First-principles data

non-crystalline As$_{2}$Se$_{3}$, one He atom, at the limiting aperture of a single model cell, centered 2.08 Å from the closest atom of the undeformed glass, with a nearest contact of 2.61 Å from diffusant He to network Se by PBE0-D3(BJ) on r2SCAN+rVV10 geometries (remark: not checked against measurements; a learned potential made the glass; a lower path may be missing) => permeation energy barrier ΔE$_{perm}$ (top of the easiest pathway through the glass, with the free gas as zero) 0.49 eV, activation energy for diffusion, from the most stable site to the top of the easiest path through the glass 0.49 eV
amorphous La2Si2O7, one Ne atom, at one cell's bottleneck, in a ring of 3 La, 1 Si and 4 O atoms, centred 1.3 Å from the nearest atom of the undisturbed glass, closest contact Ne to O 2.42 Å by rev-vdW-DF2 on r2SCAN+rVV10 geometries (remark: not checked against measurements; a learned potential made the glass; bonds of the glass change) => permeation energy barrier ΔE$_{perm}$ (top of the easiest pathway through the glass, with the free gas as zero) 1.56 eV
non-crystalline GeS$_{2}$, one N2 molecule, at the limiting aperture of a single model cell, centered 2.5 Å from the closest atom of the undeformed glass, with a nearest contact of 2.93 Å from diffusant N to network S by PBE0-D3(BJ) on r2SCAN+rVV10 geometries (remark: not checked against measurements; a learned potential made the glass) => permeation energy barrier ΔE$_{perm}$ (top of the easiest pathway through the glass, with the free gas as zero) 0.39 eV, activation energy for diffusion, from the most stable site to the top of the easiest path through the glass 0.68 eV
non-crystalline CaMgSi$_{2}$O$_{6}$, one N2 molecule, at one cell's bottleneck, in a ring of 1 Ca, 1 Mg, 3 Si and 5 O atoms, centred 1.49 Å from the nearest atom of the undisturbed glass, closest contact N to O 2.34 Å by r2SCAN on r2SCAN+rVV10 geometries (remark: not checked against measurements; a learned potential made the glass; bonds of the glass change; a lower path may be missing) => permeation energy barrier ΔE$_{perm}$ (top of the easiest pathway through the glass, with the free gas as zero) 3.59 eV, activation energy for diffusion, from the most stable site to the top of the easiest path through the glass 2.72 eV
non-crystalline Ga$_{2}$O$_{3}$, one Kr atom, at one cell's bottleneck, in a ring of 6 Ga and 6 O atoms, centred 1.69 Å from the nearest atom of the undisturbed glass, closest contact Kr to O 2.55 Å by r2SCAN+rVV10 (remark: not checked against measurements; a learned potential made the glass; bonds of the glass change) => permeation energy barrier ΔE$_{perm}$ (top of the easiest pathway through the glass, with the free gas as zero) 4.55 eV, activation energy for diffusion, from the most stable site to the top of the easiest path through the glass 3.50 eV, ΔZPE (permeation barrier) 0.02 eV